First-principles data

Calculations on VIrO4 (Cmmm, No. 65) with GGA-PBEsol (remark: without LO-TO splitting) yield a highest zone-center phonon of 711 cm-1.
Calculations on TaTe2 (R3m) with rVV10 (remark: without LO-TO splitting) yield a highest zone-center phonon of 187 cm-1.
With PET-OMat-S (machine-learned potential), we obtain for Al5As2Sb3 (Imm2) (remark: without LO-TO splitting) a highest zone-center phonon of 337 cm-1.
With GGA-PBEsol, we obtain for CsTaAs2 (I-42d) (remark: without LO-TO splitting) a highest zone-center phonon of 315 cm-1.